{"compound": "Mo(CH₃NCH₂)(ads) → Mo(ads) + CH₃NCH₂(ads) on Mo(110)", "method": "harmonic transition-state theory on r2SCAN+rVV10//rev-vdW-DF2", "remark": "the same calculation in rev-vdW-DF2 missed its lab check on barriers", "log10(k_f/s⁻¹) at 200 °C": 7.8, "log10(k_f/s⁻¹) at 300 °C": 8.7, "log10(k_f/s⁻¹) at 400 °C": 9.4, "base-10 logarithm of the per-site reverse rate constant in s⁻¹ at 300 °C and unit coverages": 6.6}
{"compound": "c-Si", "system": "substitutional Co, lowest-energy configuration for each charge state", "method": "DFT (r2SCAN)", "remark": "one charge would lose its carrier to a band", "trap level E_t − E_v (2-/-) [eV]": 0.86, "pressure coefficient of ε(-1/-2) − E_V [meV/GPa]": 9, "linear pressure coefficient of E_CBM − ε(-1/-2) [meV/GPa]": -26, "expt.": "Si (Fd-3m): defect level below the conduction band = 0.53 eV (for Co, acceptor, Co2- level)"}
{"compound": "reaction Ir(acac)(CO)2(g) → Ir(s) + CH3C(O)CHCCH2(g) + 1/2 CO2(g) + 3/2 CO(g) + 1/2 H2O(g)", "system": "acac: acetylacetonate", "method": "CCSD(T) with measured sublimation enthalpies", "change in enthalpy on reaction, ΔH, at 298 K [eV]": 2.28}
{"compound": "S/graphene (single adatom)", "method": "rev-vdW-DF2", "remark": "the same calculation in r2SCAN+rVV10 missed its lab check on barriers", "adatom migration barrier for hopping in the most favourable direction [eV]": 0.270}
{"compound": "interstitial H in amorphous Ga2O3", "system": "180-atom sample no. 2", "method": "HSE06 (relaxed in HSE06) + transition-state theory with r2SCAN prefactors", "remark": "a learned potential made the glass; the activation energy is too high, to judge by measurements", "E_a(D) of the defect (q = +1, 100–400 °C) [eV]": 1.23, "base-10 logarithm of the diffusivity prefactor D_0 in cm²/s in the +1 charge state, 100–400 °C": -1.2}
{"compound": "the reaction CH3N* → CH3* + N* on Si-terminated tetragonal WSi2(112)", "method": "harmonic transition-state theory on optB88-vdW//rev-vdW-DF2", "remark": "the same calculation in rev-vdW-DF2 missed its lab check on barriers", "log10(k_f/s⁻¹) at 200 °C": -5.8, "log10(k_f/s⁻¹) at 300 °C": -2.3, "log10(k_f/s⁻¹) at 400 °C": 0.2, "base-10 logarithm of the per-site reverse rate constant in s⁻¹ at 300 °C and unit coverages": -10.9}
{"compound": "YRuGa3", "space_group": "Pm-3m", "system": "r2SCAN structure", "method": "r2SCAN + SOC", "product of bulk resistivity and electron mean free path, ρ₀λ, for constant mean free path [×10⁻¹⁶ Ω m²]": 22.1}
{"compound": "Al vacancy on Au-terminated fluorite AuAl2(100)", "system": "unreconstructed surface, lowest-energy termination", "method": "DFT (PBEsol)", "remark": "the same calculation in r2SCAN missed its lab check on pure metals' adatoms; its lowest form is 2 × Al vacancy plus Al adatom; a lower form of the defect may exist; this ideal face wouldn't be stable in equilibrium", "E_m [eV]": 0.63, "activation energy for diffusion (formation + migration), stoichiometric crystal at 300 °C [eV]": 1.00, "migration barrier counted from the lowest metastable state on its path [eV]": 0.45, "saddle-point energy relative to the unreconstructed defect [eV]": 0.50}